DFT results

SnSSe (P63mc, No. 186), Cl_Se center, dopant: Cl, 25% by r2SCAN+D3(BJ) => lattice parameter along the a axis 3.755 angstrom, unit-cell parameter c 12.20 angstrom, mean dopant–neighbour distance over the 3 closest atoms 2.812 angstrom, relative change in volume per atom 0.599 %
Cd5STeSe3 (Pm) by PET-OMat-S (machine-learned potential) => E_form -0.58 eV per atom
Mg2ZnCdS3Se (P4/mmm, No. 123) by PET-OMat-S (machine-learned potential) => C44 38.89 GPa, frequency of the highest optical mode at Γ in the computed cell 263.2 cm-1, polycrystalline Poisson's ratio ν (Hill average) 0.272, longitudinal sound velocity v_l (polycrystalline) 5.395 km s⁻¹, S-wave velocity of the polycrystalline material 3.021 km s⁻¹, Θ_D (elastic) 373.3 K
Mg2Au9 (P-1, No. 2), neutral v_Mg center, 33-site supercell by PBEsol => DOS near E_F (about ±0.4 eV) 0.269 states/eV per atom
MgCu2Se2 (R-3m), (10-11) surface, 10.0 Å film by HSEsol => CBM depth below vacuum 4.15 eV
beta-MoSi2 (P6222, No. 180), Cd_Si center, 1-in-18 replacement by PBEsol => ΔE_sub 2.31 eV
NiCuAl2 (Fm-3m, No. 225), Zn_Cu center, 1-in-8 replacement by SG4 => ΔE_sub 0.87 eV
CoNiCu4 (P3m1) by HSE06 => DOS near E_F (about ±0.2 eV) 0.295 states/eV per atom, near-E_F spin polarization -25.90 %, highest spin moment of any atom 2.151 μB
ordered GeS0.5Se1.5 (P-1, No. 2) by rev-vdW-DF2 => density 5.070 g cm⁻³, average distance from each atom to its closest neighbor 2.512 angstrom, lattice parameter along the a axis 6.495 angstrom, unit cell dimension b 7.129 angstrom, unit-cell parameter c 7.130 angstrom, mean separation ⟨d⟩ between germanium and its 6 closest neighbors 2.547 angstrom
SrYSe2F (P4/nmm), (100) surface, 8.1 Å film by mBEEF => CBM depth below vacuum 3.68 eV
PdTe2 (Pa-3, No. 205), S_Te center, 1-in-16 replacement by HSE03 => calculated energy separation between the highest filled and lowest empty states 0.000 eV
Mg2V2O7 (C2/c), neutral V vacancy, 44-atom cell by PBEsol (remark: doubtful: the cell isn't fully relaxed) => calculated widest gap in the density of states around E_F 1.369 eV, calculated energy separation between the highest filled and lowest empty states 0.915 eV
PtTe (R-3m, No. 166), Na_Pt center, 1-in-14 replacement by r2SCAN => DOS near E_F (about ±0.4 eV) 0.469 states/eV per atom
AuCu3 (P63/mmc, No. 194), neutral Cu_Au center, 24-site supercell by PBEsol+D3(BJ) (remark: doubtful) => DOS near E_F (about ±0.4 eV) 0.332 states/eV per atom
Mg3CdZn2S6 (Cm, No. 8), Na_Mg center (site 1 of 3), 1-in-9 replacement by PBEsol => ΔE_sub 2.64 eV
MnNiSeS3 (Cm, No. 8) by rev-vdW-DF2 => DOS near E_F (about ±0.4 eV) 0.492 states/eV per atom, near-E_F spin polarization -18.27 %, highest spin moment of any atom 2.481 μB, ΔH_mix relative to MnNiS4 (C2/m) and MnNiSe4 (C2/m) 5.402 meV atom⁻¹
D019 Mn3Ga (P63/mmc, No. 194) by r2SCAN+rVV10 (remark: not the ground state) => DOS near E_F (about ±0.4 eV) 0.745 states/eV per atom, near-E_F spin polarization -50.48 %, highest spin moment of any atom 3.613 μB; vs measured: ordered moment 2.4 μB (D0_19, for Mn)
NbZnGa (P4/nmm, No. 129) by WC => DOS near E_F (about ±0.2 eV) 0.231 states/eV per atom
TaMo3S7Te (P3m1, No. 156), neutral v_Mo center (site 3 of 3), 36-atom supercell, referenced to the pure elements by PET-OMAD-S (machine-learned potential) (remark: doubtful: it includes the strain energy of another functional's geometry) => E_f 6.40 eV
AlSiCN (P3m1), (11-20) surface, 9.3 Å film by HSE06 => γ_surf 2.63 J/m^2
Sc2Ge (P4/nmm, No. 129) by r2SCAN => volume per atom 20.6 Å^3/atom
GdCuIn (10-10) (P-62m, No. 189), 12.8 Å thick film by PBEsol => work function Φ 3.17 eV
PdPtSi2S6 (Cm, No. 8) by r2SCAN+rVV10 => volume per atom 20.8 Å^3/atom
ZrTi2Sn2Se10 (C2/m, No. 12), isolated sheet, 2-layer-thick film by r2SCAN+D3(BJ) => ionisation energy 5.88 eV